DFT results

At the r²SCAN level, Ag12AlGa5 (P-62m) shows a volume of 17 Å3/atom.
At the HSE06 level, the (100) MgPt₂Al surface (I4/mmm, no. 139) (8.2-Å-thick slab) shows a calculated electronic band gap of 0.0 eV.
At the SCAN+rVV10 level, a carbon dopant on a nitrogen site (C_{N}) (site 3 of 3) in Ga₂NAs (Pm, no. 6) (1 out of 6) shows an electronic DOS in a window of about ±0.4 eV centered on the Fermi energy of 0.093 states/eV per atom.
At the r²SCAN+rVV10 level, a neutral He interstitial in CaAlSiN3 (P21) (36-atom cell, from the pure elements) shows a formation energy of 1.5 eV.
According to PET-OMat-S (machine-learned potential), KRbReBr6 (F-43m) (remark: not the ground state) has a formation enthalpy of -1.1 eV/atom.
According to r²SCAN, a neutral strontium monovacancy (V_{Sr}) in Sr₂Nb₂O₇ (C2/m, no. 12) (33-atom supercell, referenced to the pure elements) has a formation energy of 11.0 eV.
According to r²SCAN+SOC, Au2Ag2SnBi (I4mm) (remark: doubtful: it includes the strain energy of another functional's geometry) has a formation enthalpy of 0.0 eV/atom.
At the HISS level, the (11-20) surface of Sr3SSe2 (P-3m1) (4.3 Å film) shows a calculated electronic band gap of 3.6 eV.
At the LDA level, Cl substituting for O in alpha-PbO2 (Pbcn) (1 in 16) shows a substitution energy of 1.6 eV.
At the MACE-MPA-0 (machine-learned potential) level, Pd2Pt2Ni4Si3Ge (Pm) shows a volume of 13 Å3/atom.
At the vdW-DF3-opt1 level, a carbon dopant on a nitrogen site (C_{N}) (next to 4 Ti and 2 Zr) in ZrTi₂MoN₂ (P2/m, no. 10) (1 out of 8) shows an electronic DOS in a window of about ±0.4 eV centered on the Fermi energy of 0.562 states/eV per atom.
According to HSE12s, the (100) YZn₂Ga₂ surface (P4/nmm, no. 129) (4.1-Å-thick slab) (remark: doubtful: it includes the strain energy of another functional's geometry) has a specific surface energy of 1.1 J/m².